DFT results

TaSbO5 (I4mm) was studied in PW91, where its formation energy per atom equals -1.76 eV atom⁻¹.